Calculated properties

compound & symmetry & method & phonon-limited current spin polarization P, maximized over direction [%] & absolute value of the average spin polarisation of the phonon-limited current [%] & phonon-limited electrical resistivity at 300 K in the lowest-resistivity direction [μΩ·cm] \\
\hline
intermetallic GdPd5Al2 & I4/mmm, no. 139 & PBEsol & 0.00 & 0.00 & 8.87 \\